First-principles data

monoclinic Mg2Zn2SiGeO8 (space group No. 8) | DFT (LDA) (remark: doubtful: it includes the strain energy of another functional's geometry) | excess enthalpy over a mechanical mixture of C2/m MgZnGeO4 and C2/m MgZnSiO4: 0.820 meV per atom